At the SevenNet-l3i5 (machine-learned potential) level, cubic Co<sub>4</sub>FeTi<sub>3</sub> [Im-3m, cubic] shows a formation energy of -0.37 eV atom⁻¹.